Calculated properties

Compound & System & Theory & Remark & Result \\
\hline
CH₃CH(CH₃)OH on Ir(111) & - & r2SCAN+rVV10//rev-vdW-DF2 & the same calculation in rev-vdW-DF2 missed its lab check on binding energies & Gibbs adsorption energy within the harmonic approximation at 200 °C and 10 Pa 0.16 eV; Gibbs adsorption energy within the harmonic approximation at 300 °C and 10 Pa 0.41 eV; Gibbs adsorption energy within the harmonic approximation at 400 °C and 10 Pa 0.66 eV \\
clean Mo(110) & MoOCl4 adsorbed on a full inhibitor layer of bis(dimethylamino)dimethylsilane (bound by SiMe2(NMe2)2 → SiC6H17N2* + ½ H2; 2.0 per nm²), less one molecule per cell,, slab cell with a surface area of 1.54 nm² & transition-state theory on r2SCAN+rVV10 & not checked against measurements; with estimated vibrations & Arrhenius parameter E_a of molecular desorption at 400 °C 6.49 eV; log10 of the desorption prefactor of the molecularly adsorbed species in s⁻¹ at 400 °C 17.6; log10 of the molecular desorption rate constant in s⁻¹ at 250 °C -45.0; log10 of the molecular desorption rate constant in s⁻¹ at 400 °C -31.0; log10 of the molecular desorption rate constant in s⁻¹ at 550 °C -22.2 \\
wurtzite-type AlN with magnesium substituted on 4.17% and hafnium on 4.17% of the cation sites & stress-free, Al₄₄Mg₂Hf₂N₄₈ SQS supercell, one configuration, monodomain & r2SCAN+rVV10 & this method missed its lab check & 33 component of the piezoelectric strain tensor d 6.8 pm/V; 31 component of the piezoelectric strain tensor d -2.7 pm/V; 15 component of the piezoelectric strain tensor d -2.7 pm/V; effective piezoelectric coefficient d33,f of a clamped film along c 4.98 pm/V \\
reaction Co(tmeda)Cl* → CoCl* + tmeda* on Al/Co-terminated CoAl(110) & tmeda: tetramethylethylenediamine & harmonic transition-state theory on r2SCAN+rVV10//rev-vdW-DF2 & the same calculation in rev-vdW-DF2 missed its lab check on barriers; the energy of spin polarization is rev-vdW-DF2's; the program warned about an electronic state; may be too high, as its change with spin is borrowed; only an estimate, as no saddle converged; the slab's lower magnetic state isn't used & base-10 logarithm of the per-site reverse rate constant in s⁻¹ at 300 °C and unit coverages 10.1 \\
gaseous HF & 10 Pa in 100 Pa N₂ & unimolecular rate theory on ωB97M(2)//PBE0-D3(BJ) & the same calculation in ωB97M-V missed its lab check on main-group rates & upper-limit log10 k_tot (k_tot in s⁻¹), single-step unimolecular dissociation, all channels, 100 °C -70.9; upper-limit log10 k_tot (k_tot in s⁻¹), single-step unimolecular dissociation, all channels, 200 °C -54.4; upper-limit log10 k_tot (k_tot in s⁻¹), single-step unimolecular dissociation, all channels, 300 °C -43.7; upper-limit log10 k_tot (k_tot in s⁻¹), single-step unimolecular dissociation, all channels, 400 °C -36.2 \\
β-trisilicon tetranitride & C_N–Oᵢ center, charge +1, Cs symmetry, local vibrational mode: the highest of 2, mainly a stretch of O-C & RPBE at r2SCAN's lattice & - & mode frequency (harmonic) 1639 cm-1 \\
*Al(N(CH₃)₂)3F → *Al(N(CH₃)₂)3 + *F on IrAl(110) (Al/Ir termination) & - & harmonic transition-state theory on r2SCAN+rVV10//rev-vdW-DF2 & the same calculation in rev-vdW-DF2 missed its lab check on barriers & log10(k_f/s⁻¹) at 200 °C 4.0; log10(k_f/s⁻¹) at 300 °C 5.8; log10(k_f/s⁻¹) at 400 °C 7.0; base-10 logarithm of the per-site reverse rate constant in s⁻¹ at 300 °C and unit coverages 9.2 \\
SiMe3(OMe) adsorbed on Si(100)-(2×1), with one OH and one H on each dimer, and every OH on the same side of the row & coverage 0.85 per nm², intact & r2SCAN+rVV10 & - & surface deformation energy 0.23 eV; adsorbate distortion energy 0.04 eV; interaction energy of adsorbate and substrate frozen in their adsorbed geometries -0.98 eV; nonlocal dispersion component of E_ads -0.28 eV \\